{"formula": "a-In-Ge-O (In:Ge = 5:1) containing an H_i defect", "case": "site average", "xc": "HISS", "remark": "a learned potential made the glass; not checked against measurements", "lowest single-hop barrier (charge +1, the proton moves to another O) [eV]": 0.79}